Computed values

| compound | symmetry | case | functional | remark | frequency ω at which the normalized cumulative κL of 100 nm grains reaches 50% [cm-1] | frequency ω at which the normalized cumulative κL of 100 nm grains reaches 90% [cm-1] |
|---|---|---|---|---|---|---|
| Ca2 In1 La1 Se4 | P2/m | calculated at 600 K | r²SCAN+rVV10 | These force constants put the top of the spectrum at 230 cm⁻¹, where frozen waves give 243, so the fit is doubtful | 45 | 115 |
| Al1 Se3 Si1 | P-31m | calculated at 600 K | r²SCAN+rVV10 | - | 63 | 117 |